Calculated properties

Q: What does rev-vdW-DF2 give for PbO (space group Pmn21)?
A: The density is 9.717 g/cm³, the mean distance to the nearest neighbour is 2.250 Å, the lattice constant a is 3.528 Å, the lattice constant b is 6.056 Å and the mean distance from the Pb site to its 3 nearest neighbours is 2.358 Å.
Experiment gives PbO (phase not stated) a density of 9.53 g/cm³.

Q: What does PET-MAD-S 1.6 (machine-learned potential) give for Bi1 Ga1 In1 Sb1 (space group R3m, No. 160) (-1.5% biaxial strain parallel to (10-10))?
A: The energy relative to the unstrained cell is 3.780 meV/atom and the mean in-plane stress, positive in tension is -1.211 GPa.

Q: What does MACE-MPA-0+D3(BJ) (machine-learned potential) give for ordered W0.5Mo0.5Se2 (space group Pmmn, No. 59) (ε = +1% along [010], all other strain components zero)?
A: The lowest optical phonon at the zone centre (negative if imaginary) is 20.15 cm⁻¹.

Q: What does DFT (PBEsol) give for ordered ZnSn0.5Si0.5O3 (space group R3, No. 146)?
A: The volume is 10.2 Å³ per atom.

Q: What does DFT (LDA) give for Al8 Co4 Hf1 (space group I4/mmm, No. 139) (+4.5% biaxial strain in (110), no Poisson relaxation)?
A: The density of states within about 0.4 eV of the Fermi level is 0.673 states/eV per atom.

Task: estimate the DFT (PBEsol) result for B1 Sc3 Sn1 (space group Pm-3m, No. 221) (+2% strain applied along the [111] axis).
Answer: lowest optical phonon at the zone centre (negative if imaginary) 117.3 cm⁻¹

Q: What does DFT (PBE) give for ZnAl6SiN8 (space group Pm)?
A: The calculated smallest direct gap is 3.784 eV.

Task: estimate the DFT (PBE) result for ordered Ta0.5Nb0.5C (space group P-6m2, No. 187) (at 10 GPa).
Answer: lowest optical phonon at the zone centre (negative if imaginary) 213.1 cm⁻¹

Q: What does DFT (PBE) give for Cd2 Cl7 K3 (space group I4/mmm, No. 139) (-2.25% biaxial strain in (100), no Poisson relaxation)?
A: The electron effective mass is 0.44 electron masses.

Q: What does DFT (PBE) give for fluorite MgF2 (space group Fm-3m) (-2% uniaxial strain along [110]) (remark: doubtful)?
A: The hole mass (harmonic mean over directions) is 2.012 m_e.

Task: estimate the PBEsol+D3(BJ) result for KLi2AuO2 (space group I4mm) (remark: doubtful: it includes the strain energy of another functional's geometry).
Answer: formation energy -1.27 eV per atom

Q: What does DFT (LDA) give for ordered In0.25Sc0.5Al0.25N (space group P-4m2, No. 115)?
A: The volume is 13.2 Å³ per atom.

Task: estimate the vdW-DF2 result for cubic barium metastannate (space group Pm-3m, No. 221) (+0.5% strain applied along the [111] axis).
Answer: lowest optical phonon at the zone centre (negative if imaginary) 99.26 cm⁻¹

Q: What does DFT (LDA) give for ordered HfS1.75Se0.25 (space group P3m1, No. 156) (-1.5% biaxial strain parallel to (0001))?
A: The hole mass (harmonic mean over directions) is 0.305 m_e.

Q: What does DFT (PBEsol) give for HfVNiSi2 (space group I-4m2) (on the lattice of HfTiNiSi2)?
A: The density of states within about 0.2 eV of the Fermi level is 0.993 states/eV per atom, the spin polarisation near the Fermi level is -9.18 % and the largest spin moment on one atom is 0.252 μB.

Task: estimate the DFT (PBE) result for Nb1 Si2 Zr1 (space group Pmmm, No. 47).
Answer: density of states within about 0.2 eV of the Fermi level 0.565 states/eV per atom